HgBr$_{3}$ in C2 by HSE06 (remark: doubtful: it includes the strain energy of another functional's geometry) => energy of formation -0.46 eV per atom
ZnPt$_{4}$Fe in P4/mmm by r2SCAN (remark: doubtful: it includes the strain energy of another functional's geometry) => energy of formation -0.35 eV per atom
GaHfSc in P4/nmm by r2SCAN => energy of formation -0.43 eV per atom
Ni3AuSn2 in P3m1 by vdW-DF-cx (remark: doubtful: it includes the strain energy of another functional's geometry) => energy of formation -0.07 eV per atom
NiScNS in P4/mmm by revTPSS => energy of formation -0.83 eV per atom
ZnCu$_{2}$Pb$_{2}$O$_{2}$S$_{2}$ in I4/mmm by MACE-MPA-0 (machine-learned potential) => energy of formation -0.69 eV per atom
PbSnZn2Te4 in R3m by r2SCAN => energy of formation -0.28 eV per atom
MgLuPd4In2 in R-3m by MACE-MPA-0 (machine-learned potential) => energy of formation -0.76 eV per atom
Zn$_{2}$Ge$_{3}$ in C2/m by r2SCAN => energy of formation 0.31 eV per atom
CsSb in P2$_{1}$/c by revTPSS (remark: doubtful: it includes the strain energy of another functional's geometry) => energy of formation -0.50 eV per atom
Ga$_{3}$CrMn$_{2}$ in P4/mmm by r2SCAN (remark: not the ground state) => energy of formation -0.14 eV per atom
Sc6Sn2S in P-3m1 by SevenNet-0 (machine-learned potential) => energy of formation -0.81 eV per atom